Simulation summary

| formula | symmetry | case | theory | result | experimental value |
|---|---|---|---|---|---|
| Ta3NbV6Si6 | Amm2 | W substituting for Ta (next to 5 Si, 2 Ta and 8 V), 1 in 6 | r2SCAN | a 4.891 Å; b lattice parameter 12.66 Å; unit-cell parameter c 7.236 Å; mean dopant–neighbour distance over the 15 closest atoms 2.898 Å; per-atom volume change ΔV/V<sub>0</sub> -0.146 % | - |
| Ru-Ir-Co compound Ru<sub>2</sub>IrCo<sub>3</sub> | #38 | - | r2SCAN | a 4.161 Å; b lattice parameter 2.662 Å; unit-cell parameter c 13.37 Å | - |
| strontium ruthenium oxide Sr<sub>2</sub>Ru<sub>2</sub>O<sub>7</sub> | #141 | oxygen-site nitrogen (next to 4 Sr), on 1 of 28 sublattice sites | PBEsol | a 7.326 Å; unit-cell parameter c 10.36 Å; mean dopant–neighbour distance over the 4 closest atoms 2.300 Å; per-atom volume change ΔV/V<sub>0</sub> 0.256 % | - |
| nickel aluminate spinel | - | aluminum-site titanium, on 1 of 8 sublattice sites | PBEsol | a 8.114 Å; mean dopant–neighbour distance over the 6 closest atoms 1.973 Å; per-atom volume change ΔV/V<sub>0</sub> 1.662 % | - |
| Hf-Nb-Rh compound Hf<sub>5</sub>NbRh<sub>4</sub> | #123 | - | r2SCAN | a 3.306 Å; unit-cell parameter c 16.19 Å; density ρ 13.12 g/cm³; mean nearest-neighbor separation 2.823 Å; shortest interatomic distance d<sub>min</sub> 2.778 Å | - |
| rhombohedral perovskite AlBiO<sub>3</sub> | - | aluminum-site chromium, on 1 of 8 sublattice sites | HSE06 | a 5.384 Å; unit-cell parameter c 13.41 Å; mean dopant–neighbour distance over the 6 closest atoms 1.977 Å; per-atom volume change ΔV/V<sub>0</sub> 0.931 % | - |
| C | Fd-3m | - | r2SCAN | a 3.563 Å; density ρ 3.527 g/cm³; mean nearest-neighbor separation 1.543 Å; shortest distance between non-H atoms 1.543 Å | a = 3.567 Å (diamond, 300 K), density = 3.515 g/cm³ (diamond, 293 K) |
| Sc<sub>7</sub>BCl<sub>12</sub> | #148 | scandium-site titanium (next to 6 Cl), on 1 of 14 sublattice sites | r2SCAN | a 13.12 Å; unit-cell parameter c 8.859 Å; mean dopant–neighbour distance over the 6 closest atoms 2.542 Å; per-atom volume change ΔV/V<sub>0</sub> 0.329 % | - |
| ordered Cd<sub>0.5</sub>Zn<sub>0.5</sub>O | #8 | cadmium-site gallium (site 4 of 4), on 1 of 8 sublattice sites | PBEsol | a 22.82 Å; b lattice parameter 3.374 Å; unit-cell parameter c 5.849 Å; mean dopant–neighbour distance over the 4 closest atoms 1.893 Å; per-atom volume change ΔV/V<sub>0</sub> -1.455 % | - |
| Ta4Mo3 | I4/mmm | Zr substituting for Ta (14-fold site), 1 in 20 | r2SCAN | a 3.230 Å; unit-cell parameter c 22.69 Å; mean dopant–neighbour distance over the 14 closest atoms 3.027 Å; per-atom volume change ΔV/V<sub>0</sub> 0.612 % | - |
| Ta-W-Mo compound TaWMo<sub>5</sub> | #107 | - | r2SCAN | a 3.170 Å; unit-cell parameter c 22.25 Å | - |
| strontium copper sulfide SrCuS<sub>2</sub> | #63 | - | r2SCAN | a 4.149 Å; b lattice parameter 19.40 Å; unit-cell parameter c 4.582 Å; density ρ 3.877 g/cm³; mean nearest-neighbor separation 2.417 Å; shortest interatomic distance d<sub>min</sub> 2.220 Å | - |
| AlVO4 | F-43m | Ti substituting for V, 25% Ti | r2SCAN | a 8.009 Å; mean dopant–neighbour distance over the 4 closest atoms 1.793 Å; per-atom volume change ΔV/V<sub>0</sub> 2.259 % | - |
| orthorhombic CaTiO3 | Pnma | Ta substituting for Ti, 1 in 8 | r2SCAN | a 5.476 Å; b lattice parameter 7.662 Å; unit-cell parameter c 5.382 Å; mean dopant–neighbour distance over the 6 closest atoms 1.975 Å; per-atom volume change ΔV/V<sub>0</sub> 1.339 % | - |
| MgRh2Ga4 | P42/mnm | - | r2SCAN | a 8.713 Å; unit-cell parameter c 2.940 Å | - |
| rubidium nickel chloride Rb<sub>2</sub>NiCl<sub>5</sub> | #107 | - | HSE06 | a 7.195 Å; unit-cell parameter c 9.564 Å | - |